Computed values

Cu2 Ga1 In1 O4 (P-3m1), (10-10) plane strained biaxially by +0.8%; PET-OMat-S (machine-learned potential); energy relative to the unstrained structure 1.322 meV atom⁻¹; mean in-plane stress (negative in compression) 2.073 GPa
O4 Si1 Sn1 (I4_1md), under uniaxial strain of +1% in the [001] direction, other dimensions fixed; MACE-MPA-0 (machine-learned potential); energy relative to the unstrained structure 1.712 meV atom⁻¹; uniaxial stress (+ tensile, − compressive) 5.241 GPa
Al1 As1 Ga3 P3 (Amm2), uniaxial strain ε = -1.2% along [100]; GFN1-xTB (tight binding); energy relative to the unstrained structure 0.967 meV atom⁻¹; uniaxial stress (+ tensile, − compressive) -1.184 GPa
Ba2 O6 Ti1 Zr1 (P4/mmm), uniaxial strain ε = +1.5% along [110]; rigid-ion Morse (force field); energy relative to the unstrained structure 2.332 meV atom⁻¹; uniaxial stress (+ tensile, − compressive) 3.580 GPa
BST50 (Fm-3m), (001) plane strained biaxially by +1.5%; r2SCAN meta-GGA; energy relative to the unstrained structure 5.761 meV atom⁻¹; mean in-plane stress (negative in compression) 5.118 GPa
CuPt-ordered InGaP2, (10-10) plane strained biaxially by -1.2%; GFN1-xTB (tight binding); energy relative to the unstrained structure 2.870 meV atom⁻¹; mean in-plane stress (negative in compression) -1.603 GPa
Ge1 Ni1 Pt3 Si3 (Pm), shear strain of +1.5% between the [001] and [010] directions; MACE-MPA-0 (machine-learned potential); energy relative to the unstrained structure 0.655 meV atom⁻¹; shear stress 0.935 GPa
cubic boron arsenide, (001) plane strained biaxially by +1%; DFT (PBE); energy relative to the unstrained structure 2.517 meV atom⁻¹; mean in-plane stress (negative in compression) 2.884 GPa